Simulation summary

Formula  Space group  Functional  Absorption of a small sphere in water (400 to 700 nm) [μm²/μm³]  Absorption of a small sphere in water (700 to 1350 nm) [μm²/μm³]
tetragonal LaNiCuSi2  I-4m2  r²SCAN  16  9.3
hexagonal Nb2Fe3Pt  P6_3/mmc  r²SCAN  12  3.7
YPd4CuGa2  R-3m  r²SCAN  26  4.5
orthorhombic HfZr2  Cmcm  r²SCAN  11  3.9